Calculations on GeO2 (Pbca) (temperature: 500) with Boltzmann equation in r²SCAN yield an orientation-averaged phonon thermal conductivity at 500 K from r²SCAN Boltzmann transport calculations of 11.96 W m-1 K-1, a κ$_{lat}$ along the lowest-conductivity axis (T = 500 K, BTE, r²SCAN) of 11.57 W m-1 K-1, a κ$_{L}$ anisotropy (max/min) at 500 K from the r²SCAN phonon BTE of 1.05, a mean relative spectral width of the phonon modes at 500 K from Boltzmann transport theory at the r²SCAN level of 1.92 % and an off-diagonal fraction κ$_{OD}$/κ$_{L}$ at 500 K (BTE, r2SCAN) of 6.92 %.
With Boltzmann equation in r²SCAN, we obtain for LiBe$_{2}$AlS$_{4}$ (Pc) (temperature: 500) an orientation-averaged phonon thermal conductivity at 500 K from r²SCAN Boltzmann transport calculations of 14.05 W m-1 K-1, a κ$_{lat}$ along the lowest-conductivity axis (T = 500 K, BTE, r²SCAN) of 12.57 W m-1 K-1, a κ$_{L}$ anisotropy (max/min) at 500 K from the r²SCAN phonon BTE of 1.23, a mean relative spectral width of the phonon modes at 500 K from Boltzmann transport theory at the r²SCAN level of 1.43 % and an off-diagonal fraction κ$_{OD}$/κ$_{L}$ at 500 K (BTE, r2SCAN) of 1.65 %.
Calculations on Zn$_{2}$AlTaN$_{4}$ (I$\bar{4}$) (temperature: 500, grain: 100) with Boltzmann equation in r²SCAN yield an orientation-averaged phonon thermal conductivity at 500 K from r²SCAN Boltzmann transport calculations of 24.47 W m-1 K-1, a κ$_{lat}$ along the lowest-conductivity axis (T = 500 K, BTE, r²SCAN) of 24.21 W m-1 K-1, a κ$_{L}$ anisotropy (max/min) at 500 K from the r²SCAN phonon BTE of 1.03, a mean relative spectral width of the phonon modes at 500 K from Boltzmann transport theory at the r²SCAN level of 1.71 %, an off-diagonal fraction κ$_{OD}$/κ$_{L}$ at 500 K (BTE, r2SCAN) of 0.81 % and an orientationally averaged lattice thermal conductivity κ$_{lat}$ for 100 nm grains at 500 K from the Boltzmann transport equation with r2SCAN of 10.36 W m-1 K-1.